First-principles data

We ran rev-vdW-DF2 on the Cl-transfer step from adsorbed SiCl(CH3)3 to the Mo(110) surface, SiCl(CH3)3* → Si(CH3)3* + Cl* (remark: not checked against measurements) and found that its reaction energy (each species adsorbed separately) is -1.63 eV.
We ran ωB97M-V//r²SCAN+rVV10 on the reaction BH2* + H* → BH* + H2(g) (elimination from an adsorbed fragment; the group's H leaves with the other site's H) at the two atoms of one dimer (Ge-BH2 and Ge-H) on H/Si(001)-(2×1), H-covered everywhere but the reaction site (slab model with a 2.36 nm² lateral cell) (remark: not checked against measurements; other bonds change too; the initial surface has a lower form; the surface rearranged as it relaxed) and found that its reaction energy (to the separated products) is 1.55 eV and its reaction energy (to the adsorbed products, before desorption) is 1.52 eV.
We ran r²SCAN+rVV10 on the reaction Zn-O + HF → Zn-F + H-O of one molecule with one Zn-O bond in glassy InGaZnO4 (one scissile bond of 2.05 Å picked for a low-energy TS, attacked Zn centre bearing 4 O, departing O bearing 2 Ga and 2 Zn at 99°, 113° and 126° to the scissile bond) (remark: this method missed its lab check on reaction energies; a learned potential made the glass; other bonds change too; the search is unsure in glasses with a metal; the molecule falls apart with no barrier) and found that its reaction energy (from the free gas and the empty glass, negative if favourable) is -0.59 eV.
When the reaction Ru(tmm)(CO)3 → Ru(tmm)(CO)3* (between the inhibitors; Ru(tmm)(CO)3 = tricarbonyl(trimethylenemethane)ruthenium) at a full inhibitor layer of (dimethylamino)trimethylsilane (bound by SiMe3(NMe2) → SiC5H14N* + ½ H2; 1.9 per nm²) on pristine Ru(0001) (1.57 nm² of surface per supercell) is calculated with rev-vdW-DF2//r²SCAN+rVV10 (remark: not checked against measurements; the inhibitors move aside, over an unknown barrier), the reaction energy (from the separated reactants to the adsorbed products) is -1.57 eV.
We ran r²SCAN+rVV10//rev-vdW-DF2 on the reaction RhO(chd)* → Rh(chd)* + O* on Rh(211) (chd: 1,3-cyclohexadiene) (remark: this method puts whole depositions too far uphill; the slab's lower magnetic state isn't used) and found that its reaction energy (each species adsorbed separately) is -0.38 eV.
We ran optB88-vdW//r²SCAN+rVV10 on the reaction O-[C4H12NSi]* + Ti(NMe2)4 → O-Ti(NMe2)3* + [C4H12NSi]NMe2 (Ti(NMe2)4 = tetrakis(dimethylamido)titanium) at a full inhibitor layer of bis(dimethylamino)dimethylsilane (bound by SiMe2(NMe2)2 + H* → SiC4H12N* + C2H7N; 2.1 per nm²), less one molecule per cell, on amorphous SiO2 film surface with an areal OH density of 4.1/nm² (1.45 nm² of surface per supercell) (remark: not checked against measurements; one patch of a glass that a learned potential made; the reference layer relaxed to a lower form; the slab has a lower form) and found that its reaction energy (from the separated reactants to the adsorbed products) is -0.32 eV and its reaction energy (from the separated reactants to the separated products) is -0.23 eV.
We ran r²SCAN+rVV10//rev-vdW-DF2 on CH3C(CH)NCH* → CH2C(CH)NCH* + H* on the Si-terminated CoSi2(111) surface (remark: not checked against measurements) and found that its reaction energy (each species adsorbed separately) is 0.24 eV.
We ran optB88-vdW//rev-vdW-DF2 on the elementary step SiI3N(C(CH3)(NCH3))(CH3)* → SiI3* + Me-amd* over Ni-terminated δ-Ni2Si(100) in the b < a < c setting (Me-amd: N,N'-dimethylacetamidinate) (remark: not checked against measurements; a lower, chelated state may have been missed) and found that its reaction energy (each species adsorbed separately) is -1.56 eV.
We ran r²SCAN+rVV10 on the reaction O-H* + Ru(dmpd)2 → O-Ru(dmpd)* + Hdmpd (Ru(dmpd)2 = bis(2,4-dimethylpentadienyl)ruthenium) on OH-terminated a-WO3 (4.1 OH/nm²) as a model for tungsten native oxide (1.46 nm² of surface per supercell) (remark: not checked against measurements; one patch of a glass that a learned potential made) and found that its reaction energy (from the separated reactants to the adsorbed products) is -1.38 eV, its reaction energy (from the separated reactants to the separated products) is -0.25 eV and its desorption energy of the gaseous product is 1.13 eV.
We ran rev-vdW-DF2 on N2(ads) → 2 N(ads) on Ir(111) covered with 3.9 NH nm⁻² (slab area 1.03 × 10⁻¹⁴ cm² per cell) (remark: not checked against measurements; the layer rearranges into a lower form than its reference; the search may have missed a lower arrangement of the layer) and found that its reaction energy (each species adsorbed separately) is 0.42 eV.
When the bond-breaking step that turns adsorbed CH3NHCH2 into adsorbed CH3NHCH plus hydrogen adatom on Al/Co-terminated CoAl(110) is calculated with r²SCAN+rVV10//rev-vdW-DF2 (remark: not checked against measurements; the slab's lower magnetic state isn't used), the reaction energy (each species adsorbed separately) is -0.48 eV.
We ran optB88-vdW//r²SCAN+rVV10 on the reaction O-H* + MoCp2H2 → O-MoH2(C5H5)* + CpH (MoCp2H2 = bis(cyclopentadienyl)dihydridomolybdenum) on TiN(111), with a full layer of O in the places of the next N, and H on one O in three (0.93 nm² cell) (remark: not checked against measurements) and found that its reaction energy (from the separated reactants to the separated products) is 0.32 eV.
When the reaction SiCH2CHCH2* → CH2CHCH2* + Si* on Si-terminated PtSi(011) (axes b < a < c) is calculated with RPBE//rev-vdW-DF2 (remark: not checked against measurements), the reaction energy (each species adsorbed separately) is 0.25 eV.
When the reaction AlMe3 → AlMe2* + Me* (AlMe3 = trimethylaluminium) on amorphous HfO2 film surface with an areal OH density of 6.7/nm² (1.19 nm² of surface per supercell) is calculated with optB88-vdW//r²SCAN+rVV10 (remark: not checked against measurements; one patch of a glass that a learned potential made), the reaction energy (from the separated reactants to the adsorbed products) is -1.60 eV.
When SiHCH3(ads) → CH3(ads) + SiH(ads) on Cu(111) is calculated with r²SCAN+rVV10//rev-vdW-DF2 (remark: not checked against measurements), the reaction energy (each species adsorbed separately) is 0.77 eV.
We ran rev-vdW-DF2 on SiCl3N(CH3)2* dissociation into SiCl2N(CH3)2* and Cl* on the Si-terminated C49-TiSi2(021) surface (a < c < b) (remark: not checked against measurements) and found that its reaction energy (each species adsorbed separately) is -1.07 eV.
We ran rev-vdW-DF2//r²SCAN+rVV10 on the reaction O-[C4H12NSi]* + Hf(NMe2)4 → O-Hf(NMe2)3* + [C4H12NSi]NMe2* (Hf(NMe2)4 = tetrakis(dimethylamido)hafnium) at a full inhibitor layer of bis(dimethylamino)dimethylsilane (bound by SiMe2(NMe2)2 + H* → SiC4H12N* + C2H7N; 2.3 per nm²), less one molecule per cell, on hydroxylated m-ZrO2(-111) surface (4.5 bridging OH/nm²) (1.33 nm² of surface per supercell) (remark: not checked against measurements) and found that its reaction energy (from the separated reactants to the adsorbed products) is 0.64 eV.